| formula | system | method | r(Ag–N_ring) [Å] |
|---|---|---|---|
| aqueous [Ag(C2H2N3)2]⁻ | linear, singlet, ligand bound by 2 ring N; ligand, in any protonation state: 1,2,4-triazole | B3LYP-D4/C-PCM with no outer waters | 2.080 |